{"formula": "a-InZnO (In:Zn = 2:1)", "case": "O atom (bonded to 3 In; 3.02 Å from the defect) at interstitial H (charge -1; as a hydroxyl; nearest metals In at 2.4 Å, In at 2.7 Å, In at 2.7 Å, In at 3.3 Å and In at 3.4 Å)", "xc": "DFT (r2SCAN)", "remark": "such values missed their lab check; a learned potential made the glass; it may ionize in a larger cell; metals trap two of the electrons, and in HSE06 such forms are almost never as stable as charge +1", "oxygen-17 quadrupolar coupling C_Q [MHz]": -2.02, "quadrupolar asymmetry": 0.68}